PET-OMat-S (machine-learned potential) predicts that N2SeSr4 [Cmcm] has a compression modulus of 48 GPa. PBEsol gives MgPbSeS [P1] (remark: doubtful: it relaxed to a cell whose proportions differ from the given one's by over 8%) a compression modulus of 26 GPa.